At the rev-vdW-DF2 level, the sublimation reaction 1/4 Ta4Cl16F4(s) = TaCl4F(g) (molecular solid, I-4, 1 f.u. per primitive cell) (remark: this method missed its lab check on differences between like compounds; this functional's sublimation energies depend on the pseudopotentials) shows an energy of sublimation in the static-lattice approximation of 93.8 kJ mol⁻¹ and a latent heat of sublimation at 298 K of 89.2 kJ mol⁻¹.
According to optB88-vdW//r²SCAN+rVV10, an inhibitor layer of N,N-dimethylaniline (bound by PhNMe2 → C8H10N* + ½ H2) on bare Ru(0001) (1.57 nm² cell) (remark: r2SCAN+rVV10 missed its lab check on layers' densities and losses) has a saturation coverage, until sites run out or further molecules gain over 2.0 eV less than the first of 1.9 molecules per nm².
At the harmonic transition-state theory on RPBE//rev-vdW-DF2 level, *RuCl2 → *RuCl + *Cl on RuAl(100) (Al-terminated) shows a 200 °C forward rate constant, log10(k/s⁻¹) of 9.8, a 300 °C forward rate constant, log10(k/s⁻¹) of 10.3, a 400 °C forward rate constant, log10(k/s⁻¹) of 10.6 and a log10 of the reverse rate constant in s⁻¹ at 300 °C, per site at unit coverages of 2.7.
At the ωB97M-V//ωB97X-D3(BJ) level, the gas-phase dissociation Ru(Me-amd)(CO)⁺ → Ru(CO)⁺ + Me-amd (Me-amd: N,N'-dimethylacetamidinato) (remark: not checked against measurements) shows a 0 K dissociation energy of 4.36 eV.
According to r²SCAN+rVV10, a free-standing wurtzite (P6_3mc) ZnO(0001) slab with 10 cation layers (unpassivated) (remark: not checked against measurements; the relaxation didn't fully converge) has a mean cation Bader charge QB in cation layer 7 from the positively polarised surface of 1.27 e, a mean cation Bader charge QB in cation layer 8 from the positively polarised surface of 1.27 e, a mean cation Bader charge QB in cation layer 9 from the positively polarised surface of 1.29 e and a mean cation Bader charge QB in cation layer 10 from the positively polarised surface of 1.35 e.
According to DFT (r2SCAN), interstitial H in amorphous Ga-Zn oxide (Ga:Zn = 1:1) (162-atom sample no. 2, Fermi level at the conduction band minimum, against ½H2) (remark: a learned potential made the glass; the activation energy is too high, to judge by measurements) has an E_form,min + E_mig (long-range), charge +1 of 0.61 eV.
According to PBEsol ΔSCF on r²SCAN+rVV10 geometries, a C atom (in a molecule with no bond to the surface; bonded to O and Co; one of 6 alike) of intact adsorbed dicobalt hexacarbonyl tert-butylacetylene on amorphous SiO2 with 4.1 Si-CH3 per nm² (coverage 0.69 per nm²) (remark: not checked against measurements; one small patch, and a learned potential made the glass; less sure, as electrons probably drifted into a level that the hole pulls down) has a core-level C 1s binding-energy shift (relative to C bonded to O and Co in gaseous CCTBA) of -0.89 eV.
At the r²SCAN+rVV10//rev-vdW-DF2 level, *CH2CHCCH + *O → *CHCHCCH + *OH on Mo(110) (remark: the same calculation in rev-vdW-DF2 missed its lab check) shows a reaction barrier referenced to the separately adsorbed reactants of 1.46 eV.